First-principles data

B3 Li1 N1 in No. 164 / r2SCAN meta-GGA / net magnetic moment μ: 0.00 μB/atom